Simulation summary

[r2SCAN+D4] tetragonal silver gallium disulfide, (110) slab, 10.0 Å film: E_surf = 0.59 J m-2
[PBE] tetragonal Al4Ni (space group I4/m), (001) slab, 3.9 Å film: E_surf = 0.95 J m-2
[PET-MAD-S 1.6 (machine-learned potential)] orthorhombic BC5Li (space group Amm2), (010) slab, 3.8 Å film: E_surf = 3.70 J m-2
[LDA] marcasite-type osmium diantimonide, (100) slab, 6.0 Å film: E_surf = 2.25 J m-2
[PBEsol] pyrite palladium diselenide, (010) slab, 12.7 Å film: E_surf = 0.35 J m-2
[r2SCAN] tetragonal BeCaPb2Ti (space group P4/nmm), (100) slab, 6.7 Å film (remark: doubtful: it includes the strain energy of another functional's geometry): E_surf = 0.76 J m-2
[PBE] trigonal AlAsB2P2 (space group P3m1), (11-20) slab, 3.5 Å film: E_surf = 0.63 J m-2
[PBE+D3(BJ)] rhombohedral dicesium oxide (Cs2O) (space group R-3m), (11-20) slab, 10.7 Å film (remark: doubtful: it includes the strain energy of another functional's geometry): E_surf = 0.25 J m-2